Computed values

With r²SCAN, we obtain for CsEuO2 (P63/mmc) a mean Bader basin volume (Cs) of 29.6 Å³, a mean Bader basin volume (Eu) of 16.0 Å³ and a mean Bader basin volume (O) of 15.9 Å³. With r²SCAN, we obtain for Rh4Y3Zn (P4/mmm) a mean Bader basin volume (Y) of 14.1 Å³, a mean Bader basin volume (Rh) of 22.6 Å³ and a mean Bader basin volume (Zn) of 12.8 Å³. With r²SCAN, we obtain for B2Mo5P (I4/mcm) a mean Bader basin volume (Mo) of 13.3 Å³, a mean Bader basin volume (B) of 8.9 Å³ and a mean Bader basin volume (P) of 14.8 Å³. Calculations on Y10Mg3Ru (P63/mmc) with r²SCAN yield a mean Bader basin volume (Y) of 26.4 Å³, a mean Bader basin volume (Mg) of 31.1 Å³ and a mean Bader basin volume (Ru) of 40.5 Å³. With r2SCAN+rVV10, we obtain for CsRbHgBr4 (P21/m) a mean Bader basin volume (Cs) of 40.3 Å³, a mean Bader basin volume (Rb) of 29.1 Å³, a mean Bader basin volume (Hg) of 25.1 Å³ and a mean Bader basin volume (Br) of 41.7 Å³. Calculations on NiO8Ru2Sr (C2/m) with r2SCAN+U yield a mean Bader basin volume (Sr) of 17.8 Å³, a mean Bader basin volume (Ni) of 8.5 Å³, a mean Bader basin volume (Ru) of 12.5 Å³ and a mean Bader basin volume (O) of 15.4 Å³. Calculations on AuBr2Cl (P21/c) with r2SCAN+rVV10 yield a mean Bader basin volume (Au) of 20.3 Å³, a mean Bader basin volume (Br) of 33.1 Å³ and a mean Bader basin volume (Cl) of 30.0 Å³. With r²SCAN, we obtain for Sc6BSe5 (C2/m) a mean Bader basin volume (Sc) of 11.3 Å³, a mean Bader basin volume (B) of 22.7 Å³ and a mean Bader basin volume (Se) of 29.1 Å³. With r2SCAN+U, we obtain for U2CmO6 (Cc) a mean Bader basin volume (U) of 15.5 Å³, a mean Bader basin volume (Cm) of 16.6 Å³ and a mean Bader basin volume (O) of 12.5 Å³. Calculations on Ca2Pd5Zn2Bi (P4/mbm) with r²SCAN yield a mean Bader basin volume (Ca) of 13.3 Å³, a mean Bader basin volume (Pd) of 21.3 Å³, a mean Bader basin volume (Zn) of 13.2 Å³ and a mean Bader basin volume (Bi) of 24.8 Å³. Calculations on Au6CaMg (P4/mmm) with r²SCAN yield a mean Bader basin volume (Ca) of 11.7 Å³, a mean Bader basin volume (Mg) of 5.7 Å³ and a mean Bader basin volume (Au) of 21.7 Å³. With r²SCAN, we obtain for InLa3Mg (Cmcm) a mean Bader basin volume (La) of 32.0 Å³, a mean Bader basin volume (Mg) of 26.7 Å³ and a mean Bader basin volume (In) of 41.1 Å³. With r2SCAN+rVV10, we obtain for PaS12Tl4U3 (Im-3m) a mean Bader basin volume (Tl) of 32.3 Å³, a mean Bader basin volume (Pa) of 18.2 Å³, a mean Bader basin volume (U) of 18.0 Å³ and a mean Bader basin volume (S) of 29.5 Å³. Calculations on BiGaIn2 (P4/mmm) with r2SCAN+rVV10 yield a mean Bader basin volume (In) of 25.1 Å³, a mean Bader basin volume (Ga) of 22.2 Å³ and a mean Bader basin volume (Bi) of 30.6 Å³. Calculations on S8Ti3U (C2/m) with r2SCAN+rVV10 yield a mean Bader basin volume (U) of 17.9 Å³, a mean Bader basin volume (Ti) of 9.0 Å³ and a mean Bader basin volume (S) of 26.8 Å³. Calculations on Pt2Y6Zn (Immm) with r²SCAN yield a mean Bader basin volume (Y) of 21.5 Å³, a mean Bader basin volume (Pt) of 33.5 Å³ and a mean Bader basin volume (Zn) of 38.2 Å³. Calculations on ordered V2W0.5Mo0.5 (F-43m) with r²SCAN yield a mean Bader basin volume (V) of 11.6 Å³, a mean Bader basin volume (W) of 20.4 Å³ and a mean Bader basin volume (Mo) of 17.7 Å³. With r²SCAN, we obtain for MnSc2Si2 (C2/m) a mean Bader basin volume (Sc) of 11.8 Å³, a mean Bader basin volume (Mn) of 15.6 Å³ and a mean Bader basin volume (Si) of 23.4 Å³. With r²SCAN, we obtain for Ba6PtRh (R-3) a mean Bader basin volume (Ba) of 46.9 Å³, a mean Bader basin volume (Rh) of 52.4 Å³ and a mean Bader basin volume (Pt) of 52.7 Å³. Calculations on H5K2RbZn (I4/mcm) with r²SCAN yield a mean Bader basin volume (Rb) of 28.5 Å³, a mean Bader basin volume (K) of 22.1 Å³, a mean Bader basin volume (Zn) of 17.4 Å³ and a mean Bader basin volume (H) of 14.3 Å³. With r²SCAN, we obtain for CoMg3Pt12 (P4/mmm) a mean Bader basin volume (Mg) of 4.9 Å³, a mean Bader basin volume (Co) of 9.8 Å³ and a mean Bader basin volume (Pt) of 17.9 Å³. With r²SCAN, we obtain for Ca2FeGe2 (C2/m) a mean Bader basin volume (Ca) of 14.6 Å³, a mean Bader basin volume (Fe) of 17.8 Å³ and a mean Bader basin volume (Ge) of 30.6 Å³. With r²SCAN, we obtain for AuSc5Se4 (I4/m) a mean Bader basin volume (Au) of 33.4 Å³, a mean Bader basin volume (Sc) of 11.4 Å³ and a mean Bader basin volume (Se) of 29.3 Å³. With r²SCAN, we obtain for In4La2MgZn3 (P-4m2) a mean Bader basin volume (La) of 25.4 Å³, a mean Bader basin volume (Mg) of 7.5 Å³, a mean Bader basin volume (Zn) of 20.5 Å³ and a mean Bader basin volume (In) of 29.1 Å³.